Hf2ZrSe6 in P-31m, sheet, 3 layers by PBE+D3(BJ) → ionization energy 5.4 eV
PbRh6Ge in P-6m2, no. 187 by GGA-PBE → lattice constant a 5.632 Å, lattice constant c 4.454 Å
VSn2PtS8 in P2, sheet, 1 layer by vdW-DF2 (remark: doubtful: the cell's symmetry or starting geometry may have kept it from a lower structure) → work function 6.3 eV
ferroelectric lithium metatantalate in R3c, no. 161, (11-20) face, thickness t = 5.2 Å by HSE06@PBE → calculated band gap 5.6 eV; vs observed: bulk LiTaO3 (R3c): band gap 4.8 eV
Sn4Ag4La3 in C2/m, no. 12 by GGA-PBEsol → lattice constant a 8.707 Å, lattice constant b 15.56 Å, lattice constant c 4.702 Å
Al5GaTi6 in C2/m, no. 12, (001) face, thickness t = 17.8 Å by GGA-PBEsol → density of states within about 0.2 eV of the Fermi level 0.932 states/eV per atom
Al7InSr2 in C2, no. 5, neutral H interstitial defect (H_i), 30-atom host supercell by GGA-PBEsol → calculated gap between filled and empty levels 0.000 eV
SnIn2Mg in Cmmm, no. 65 by PET-OMat-S (machine-learned potential) → shear modulus (Hill average) 8.42 GPa, Young's modulus (Hill average) 23.62 GPa, highest zone-centre vibration of the computed cell 162.4 cm⁻¹
zinc metasilicate in C2/m, no. 12, neutral vacancy on the O sublattice (VO) (next to 3 Si and 1 Zn), 30-atom host supercell by HSE06@PBE → calculated widest gap near the Fermi level 3.548 eV, calculated gap between filled and empty levels 3.548 eV
In4Sc3Y5N12 in I-4m2, no. 119 by r2SCAN+rVV10 → mean electron mass 0.29 m_e
ZnSiBi2 in R3m, no. 160 by PET-MAD-S 1.6 (machine-learned potential) → bulk modulus 42 GPa
SnGaAg2 in P-6m2, no. 187, (11-20) face, thickness t = 9.7 Å by GGA-PBE → calculated band gap 0.0 eV